[r²SCAN+rVV10] Y on the Hf sublattice at the 180° domain boundary on (010) in polar orthorhombic HfO2 (Pca2_1, No. 29), with the tetragonal pattern kept and the polar layers in register, at -1% biaxial strain across the polar axis, charge -1, defect at (0, 0, 0) of the non-polar parent's cell, one defect per 53 Å² of wall, wall moving with oxygen staying in its cation tetrahedron (remark: not checked against measurements; uncorrected for its images' field, which can attract the wall): overall energy barrier for the domain wall to pass the defect, easier direction = 0.445 eV, overall energy barrier for the domain wall to pass the defect, harder direction = 0.521 eV
[r²SCAN on r²SCAN+rVV10 geometries] two Sc atoms substituting for Al, paired, at the 180° domain wall on (21-30) in wurtzite AlN, an IDB* broken by a kink at every 2.5 cells, which steps forward by shifting these kinks along, carrying one defect of charge 0 on every 82 Å² of wall, placed at (0.333, 0.667, 0) and (-0.667, 0.667, 0) in the cell of the non-polar parent (remark: not checked against measurements): overall energy barrier for the domain wall to pass the defect, easier direction = 1.127 eV, overall energy barrier for the domain wall to pass the defect, harder direction = 1.166 eV, pristine-wall migration barrier for the same area of wall = 1.027 eV
[HSE06 on r²SCAN+rVV10 geometries] Al in place of Hf at the 180° domain wall on (010) in polar orthorhombic (Pca21) HfO2, with the tetragonal pattern kept and the polar layers in register, charge -1, defect at (0, 0, 0) of the non-polar parent's cell, one defect per 53 Å² of wall, wall moving with oxygen staying in its cation tetrahedron (remark: not checked against measurements; the wall slides freely from some places; uncorrected for its images' field, which can attract the wall): overall energy barrier for the domain wall to pass the defect, easier direction = 0.572 eV, overall energy barrier for the domain wall to pass the defect, harder direction = 0.573 eV
[HSE06 on r²SCAN+rVV10 geometries] Al in place of Hf at the 180° domain wall on (010) in polar orthorhombic (Pca21) Hf0.5Zr0.5O2, with the tetragonal pattern kept and the polar layers in register, cations ordered in planes that alternate along c, at +1% biaxial strain across the polar axis, charge -1, defect at (0, 0, 0) of the non-polar parent's cell, one defect per 53 Å² of wall, wall moving with oxygen staying in its cation tetrahedron (remark: not checked against measurements; the wall slides freely from some places; uncorrected for its images' field, which can attract the wall): overall energy barrier for the domain wall to pass the defect, easier direction = 0.608 eV, overall energy barrier for the domain wall to pass the defect, harder direction = 0.610 eV
[r²SCAN+rVV10] vacancy of oxygen at the 180-degree domain wall on (100) in polar orthorhombic (Pca21) HfO2, with the tetragonal pattern reversed and the polar layers in register, charge 0, defect at (0.25, 0.75, 0.25) of the non-polar parent's cell, 3-fold O site, one defect per 51 Å² of wall, wall moving with oxygen crossing the cation plane (remark: not checked against measurements; the wall slides freely from some places): overall energy barrier for the domain wall to pass the defect, easier direction = 0.416 eV, overall energy barrier for the domain wall to pass the defect, harder direction = 0.443 eV
[r²SCAN+rVV10] Y_Hf–V_O complex at the 180° (100) domain wall in orthorhombic Pca2_1 Hf0.5Zr0.5O2, unchanged tetragonal pattern, no offset of the polar layers, alternating (001) cation layers, defect complex of charge +1 at (0, 0, 0) and (0.25, -0.25, 0.25) in the nonpolar parent's unit cell, 3-coordinated O site, one complex per 51 Å² of domain wall, wall propagating by O shifts within the same cation tetrahedron (remark: not checked against measurements; the defect changes its form as the wall passes; a layer can be half reversed, so the wall's places are only nominal; the wall slides freely from some places; the fixed cell favours places midway through a step; depends on the cell's width; uncorrected for its images' field, which can attract the wall): overall energy barrier for the domain wall to pass the defect, easier direction = 0.982 eV, overall energy barrier for the domain wall to pass the defect, harder direction = 1.119 eV
[LDA on r²SCAN+rVV10 geometries] Hf-site La at the (011) head-to-tail 90° domain boundary in ferroelectric Pca21 Hf0.5Zr0.5O2, a twin that exchanges b and c, by the operation (a,c,b), cations ordered in planes that alternate along a, charge -1, defect at (0, 0, 0) of the non-polar parent's cell, one defect per 75 Å² of wall, wall moving with oxygen staying in its cation tetrahedron (remark: not checked against measurements; the periodic cell distorts the wall's potential step; the wall slides freely from some places; uncorrected for its images' field, which can attract the wall): overall energy barrier for the domain wall to pass the defect, easier direction = 0.302 eV, overall energy barrier for the domain wall to pass the defect, harder direction = 0.500 eV
[r²SCAN+rVV10] Si on the Hf sublattice at the 180° domain boundary on (010) in polar orthorhombic Hf0.5Zr0.5O2 (Pca2_1, No. 29), with the tetragonal pattern kept and the polar layers in register, cations ordered in planes that alternate along c, at +1% biaxial strain across the polar axis, charge 0, defect at (0, 0, 0) of the non-polar parent's cell, one defect per 53 Å² of wall, wall moving with oxygen staying in its cation tetrahedron (remark: not checked against measurements; the defect partly reverses its neighbours; the wall slides freely from some places): overall energy barrier for the domain wall to pass the defect, easier direction = 1.026 eV, overall energy barrier for the domain wall to pass the defect, harder direction = 1.027 eV